Computed values

Formula	Symmetry	System	Functional	Average nearest-neighbor distance [Å]	Film thickness measured between the outermost atomic centers [Å]	Minimum distance between any two atoms [Å]
Ag2 Ni3 Sn2	C2/m, monoclinic	(001) surface plane, 10.2 Å film	DFT (PBE)	2.548	8.326	2.451